First-principles data

* PbBi6O12(1-11) surface [P-1]: r2SCAN (remark: perhaps lowered by a distortion) E_surf 0.45 J m⁻²
* CoAs [Pnma]: r2SCAN total magnetic moment per atom 0.17 Bohr magnetons per atom
* Be2MnTe3 [Imm2]: r2SCAN+rVV10 V/N 25.0 Å3/atom
* ordered AgIn0.5Ga0.5TeSe [C2], temperature: 300: Boltzmann equation in PET-MAD, on a structure that the potential relaxed and DFT didn't ratio of coherences' conductivity κC to total lattice thermal conductivity at 300 K (Boltzmann equation, machine-learned force field) 10.41 %, MLIP-BTE ratio of four-phonon to total scattering for heat-conducting modes at T = 300 K 23.8 %, phonon mean free path at 50% cumulative lattice thermal conductivity at 300 K (BTE, machine-learning potential) 25.3 nm, lattice thermal conductivity κa at 300 K (Boltzmann transport, ML potential) 0.85 W/mK, b-axis lattice thermal conductivity at 300 K (machine-learned interatomic potential, phonon BTE) 0.86 W/mK, phonon thermal conductivity along the c axis at 300 K from the BTE with an ML potential 0.99 W/mK
* Pd3Se4 [C2/m]: LDA theoretical density 8.16 g/cm3, signed distance to the hull of all other phases (positive above) 17 meV per atom, electronic density of states at the Fermi level N(EF) 0.41 per eV per atom
* BiTaS2 [P6_3/mmc]: r2SCAN+rVV10 hyperbolic window width ΔE 0.56 eV, C* 6, color coordinate L* 70, red–green coordinate a* 6, CIE 1976 colour parameter b* 1, ratio of the second-largest to the largest principal plasma energy 1
* AlB2-type YSi2: r2SCAN root-mean-square Fermi speed ⟨v_F²⟩^(1/2) 7.79 10⁵ m/s, plasma energy along the a direction 7.85 eV, plasma frequency along the b axis 7.85 eV, ωp,c 5.37 eV
* BiInO3 [R3c], temperature: 300: r2SCAN lattice thermal conductivity κL in the c direction at 300 K from the phonon BTE with the r2SCAN functional 4.09 W/mK
* Ag2PdO3 [R32]: HSE06 theoretical band gap Eg 1.32 eV
* BeB10C4 [C2]: r2SCAN+rVV10 total magnetic moment per atom 0.00 Bohr magnetons per atom
* Ba2TiO4 [Fmm2]: r2SCAN, of the electrons alone, at long wavelengths Δn 0.036, refr. index 2.152; vs observed: Ba2TiO4 (P21/c): refractive index = 1.891 (at 589 nm, least principal value)
* Pd3As2Se4 [C2/c]: r2SCAN+rVV10 bulk elastic modulus 55 GPa